{"compound": "a shorted capacitor of wurtzite Al0.67Sc0.33N (0001) between W(110) electrodes", "system": "8 cation planes thick, ordered alloy with zigzag chains of the rarer cation, bcc W strained to fit the film, abrupt single-domain model, with 1/3 N added for each outermost cation at its top interface, polarized toward the top interface, at the interface that the polarization points toward", "method": "r2SCAN+rVV10", "remark": "not checked against measurements", "surface density of contacts between the film's N and the electrode's W [per nm²]": 10.9, "shortest N(film)–W(electrode) distance [Å]": 2.00, "mean contact distance d(N_film–W_electrode) [Å]": 2.07, "surface density of contacts between the film's Sc and the electrode's W [per nm²]": 13.3, "shortest Sc(film)–W(electrode) distance [Å]": 2.95, "mean contact distance d(Sc_film–W_electrode) [Å]": 3.53}